First-principles data

HSE06 on r2SCAN geometries predicts that an O atom (bonded to 2 In and 1 Ga; 2.42 Å from the defect) at interstitial H (charge +1; as a hydroxyl; nearest metals Zn at 2.6 Å, In at 2.6 Å, In at 2.7 Å, Ga at 3.3 Å and Ga at 3.6 Å) in low-density a-InGaZnO₄ (ρ = 4.75 g/cm³) (remark: such values missed their lab check; a learned potential made the glass; includes a lasting rearrangement of the glass) has a quadrupole coupling C_Q of ¹⁷O of 3.89 MHz.